Calculated properties

We ran r²SCAN on P42/nmc tetragonal Hf<sub>0.5</sub>Zr<sub>0.5</sub>O<sub>2</sub>, Y on 6.25% of cation sites, compensating O vacancies on 1.56% of O sites (stress-free, one quasi-random Hf15Zr15Y2O63 cell) (remark: the same calculation in r2SCAN+rVV10 missed its lab check) and found that its total energy difference with respect to the polar Pca2_1 polymorph is 24.9 meV per formula unit. We ran HSE06 on r²SCAN+rVV10 geometries on vacancy-compensated antipolar Pbca-ZrO<sub>2</sub> (6.25 cation% Y, 6.25 cation% Gd, 3.12% of O sites vacant) (stress-free, one quasi-random Zr28Y2Gd2O62 cell) (remark: not checked against measurements; a more distorted form of the stress-free polar phase is lower) and found that its total energy difference with respect to the polar Pca2_1 polymorph is -12.3 meV per formula unit. We ran PBEsol on antipolar orthorhombic (Pbca) ZrO<sub>2</sub> with Ge on 3.12% of cation sites and uncompensated O vacancies on 1.56% of O sites (stress-free, one quasi-random Zr31GeO63 cell) (remark: not checked against measurements) and found that its total energy difference with respect to the polar Pca2_1 polymorph is -5.2 meV per formula unit. We ran r²SCAN on P42/nmc tetragonal HfO<sub>2</sub> containing 18.8% cerium on the metal sites (stress-free, one quasi-random Hf26Ce6O64 cell) (remark: the same calculation in r2SCAN+rVV10 missed its lab check; the tetragonal cell is distorted, and is tetragonal only on average) and found that its total energy difference with respect to the polar Pca2_1 polymorph is 19.4 meV per formula unit. We ran HSE06 on r²SCAN+rVV10 geometries on non-polar orthorhombic HfO<sub>2</sub> (space group Pbcn) doped with 12.5 cat.% Fe and charge-balanced by oxygen vacancies on 3.12% of oxygen sites (stress-free, one quasi-random Hf28Fe4O62 cell) (remark: not checked against measurements) and found that its total energy difference with respect to the polar Pca2_1 polymorph is -1.2 meV per formula unit. We ran r²SCAN+rVV10 on antipolar orthorhombic (Pbca) ZrO2 with La on 6.25% of the cation sites, Al on 6.25% of the cation sites and compensating vacancies on 3.12% of the O sites (stress-free, one quasi-random Zr28La2Al2O62 cell) (remark: not checked against measurements; the polar phase is strongly distorted) and found that its total energy difference with respect to the polar Pca2_1 polymorph is -8.1 meV per formula unit. When non-polar orthorhombic (Pbcn) HfO2 with Al on 12.5% of the cation sites and compensating vacancies on 3.12% of the O sites, with the dopants clustered on neighbouring sites (stress-free, Hf28Al4O62 cell) is calculated with PBEsol (remark: not checked against measurements), the total energy difference with respect to the polar Pca2_1 polymorph is 37.0 meV per formula unit. When antipolar orthorhombic (Pbca) HfO<sub>2</sub> co-doped with 6.25 cat.% In and 6.25 cat.% Nb (stress-free, one quasi-random Hf28In2Nb2O64 cell) is calculated with LDA (remark: not checked against measurements), the total energy difference with respect to the polar Pca2_1 polymorph is -15.9 meV per formula unit. We ran PBEsol on antipolar orthorhombic (Pbca) ZrO<sub>2</sub> with Ge on 6.25% of cation sites and uncompensated O vacancies on 3.12% of O sites (stress-free, one quasi-random Zr30Ge2O62 cell) (remark: not checked against measurements) and found that its total energy difference with respect to the polar Pca2_1 polymorph is -5.0 meV per formula unit. When Lu/Ta co-doped tetragonal ZrO<sub>2</sub> (P42/nmc) with 3.12% Lu and 3.12% Ta on the cation sites (stress-free, one quasi-random Zr30LuTaO64 cell) is calculated with PBEsol (remark: the same calculation in r2SCAN+rVV10 missed its lab check), the total energy difference with respect to the polar Pca2_1 polymorph is 26.3 meV per formula unit. We ran HSE06 on r²SCAN+rVV10 geometries on vacancy-compensated Mg-doped ZrO<sub>2</sub> in the antipolar Pbca structure, 3.12% Mg on cation sites, 1.56% V_O on O sites (stress-free, one quasi-random Zr31MgO63 cell) (remark: not checked against measurements) and found that its total energy difference with respect to the polar Pca2_1 polymorph is -4.5 meV per formula unit. We ran HSE06 on r²SCAN+rVV10 geometries on tetragonal P42/nmc HfO<sub>2</sub> co-doped with Nb on 12.5% of cation sites and N on 6.25% of anion sites (stress-free, one quasi-random Hf28Nb4O60N4 cell) (remark: the same calculation in r2SCAN+rVV10 missed its lab check) and found that its total energy difference with respect to the polar Pca2_1 polymorph is 54.9 meV per formula unit. We ran HSE06 on r²SCAN+rVV10 geometries on antipolar orthorhombic (Pbca) ZrO2 with Mg on 9.38% of the cation sites and compensating vacancies on 4.69% of the O sites (stress-free, one quasi-random Zr29Mg3O61 cell) (remark: not checked against measurements; a more distorted form of the stress-free polar phase is lower) and found that its total energy difference with respect to the polar Pca2_1 polymorph is -14.2 meV per formula unit. When antipolar orthorhombic (Pbca) Hf0.5Zr0.5O2 with Lu on 12.5% of the cation sites and Nb on 12.5% of the cation sites (stress-free, one quasi-random Hf12Zr12Lu4Nb4O64 cell) is calculated with LDA (remark: not checked against measurements), the total energy difference with respect to the polar Pca2_1 polymorph is -15.3 meV per formula unit. When the antipolar Pbca phase of ZrO<sub>2</sub> with 3.12% cation-site Gd and 1.56% anion-site F substitution (stress-free, one quasi-random Zr31GdO63F cell) is calculated with r²SCAN+rVV10 (remark: not checked against measurements), the total energy difference with respect to the polar Pca2_1 polymorph is -12.5 meV per formula unit. We ran HSE06 on r²SCAN+rVV10 geometries on P42/nmc tetragonal ZrO<sub>2</sub>, Er on 6.25% of cation sites, compensating O vacancies on 1.56% of O sites (stress-free, one quasi-random Zr30Er2O63 cell) (remark: the same calculation in r2SCAN+rVV10 missed its lab check) and found that its total energy difference with respect to the polar Pca2_1 polymorph is 4.9 meV per formula unit. We ran r²SCAN on m-phase Hf<sub>0.5</sub>Zr<sub>0.5</sub>O<sub>2</sub> (P21/c) containing gallium at 6.25% and tantalum at 6.25% of all cations (stress-free, one quasi-random Hf14Zr14Ga2Ta2O64 cell) (remark: not checked against measurements) and found that its total energy difference with respect to the polar Pca2_1 polymorph is -51.7 meV per formula unit. When vacancy-compensated Gd-doped Hf<sub>0.5</sub>Zr<sub>0.5</sub>O<sub>2</sub> in the antipolar Pbca structure, 12.5% Gd on cation sites, 3.12% V_O on O sites (stress-free, one quasi-random Hf14Zr14Gd4O62 cell) is calculated with PBEsol (remark: not checked against measurements), the total energy difference with respect to the polar Pca2_1 polymorph is 0.0 meV per formula unit. When gadolinium and cerium co-doped monoclinic Hf<sub>0.5</sub>Zr<sub>0.5</sub>O<sub>2</sub> (P21/c) on 6.25% and 3.12% of cation sites respectively, with 1.56% of O sites vacant for charge compensation (stress-free, one quasi-random Zr15Hf14Gd2CeO63 cell) is calculated with r²SCAN+rVV10 (remark: not checked against measurements), the total energy difference with respect to the polar Pca2_1 polymorph is -15.9 meV per formula unit. We ran PBEsol on the non-polar Pbcn phase of Hf<sub>0.5</sub>Zr<sub>0.5</sub>O<sub>2</sub> with 3.12% of the cations replaced by Lu and 3.12% by Ta (stress-free, one quasi-random Hf15Zr15LuTaO64 cell) (remark: not checked against measurements) and found that its total energy difference with respect to the polar Pca2_1 polymorph is 79.4 meV per formula unit. We ran r²SCAN on monoclinic (P21/c) ZrO<sub>2</sub> with La on 3.12% of cation sites and F on 1.56% of anion sites (stress-free, one quasi-random Zr31LaO63F cell) (remark: not checked against measurements) and found that its total energy difference with respect to the polar Pca2_1 polymorph is -42.5 meV per formula unit. When antipolar orthorhombic (Pbca) ZrO<sub>2</sub> co-doped with 6.25 cat.% La and 6.25 cat.% Ta (stress-free, one quasi-random Zr28La2Ta2O64 cell) is calculated with LDA (remark: not checked against measurements), the total energy difference with respect to the polar Pca2_1 polymorph is -14.1 meV per formula unit. When P42/nmc tetragonal Hf<sub>0.5</sub>Zr<sub>0.5</sub>O<sub>2</sub> containing 3.12% carbon on the metal sites (stress-free, one quasi-random Zr16Hf15CO64 cell) is calculated with r²SCAN+rVV10 (remark: this method missed its lab check; the tetragonal cell is distorted, and is tetragonal only on average), the total energy difference with respect to the polar Pca2_1 polymorph is 38.8 meV per formula unit. When C:Hf<sub>0.5</sub>Zr<sub>0.5</sub>O<sub>2</sub> in the antipolar Pbca phase, 12.5 cation% C (stress-free, one quasi-random Hf14Zr14C4O64 cell) is calculated with HSE06 on r²SCAN+rVV10 geometries (remark: not checked against measurements), the total energy difference with respect to the polar Pca2_1 polymorph is -14.1 meV per formula unit.